Calculated properties

According to SevenNet-0 (machine-learned potential), YZrSn [P4/nmm] (remark: without LO-TO splitting) has a highest-frequency Γ mode without LO–TO splitting of 120 cm-1.
At the PBEsol level, CaCu2In [P4/mmm, no. 123] (remark: without LO-TO splitting) shows a highest-frequency Γ mode without LO–TO splitting of 230 cm-1.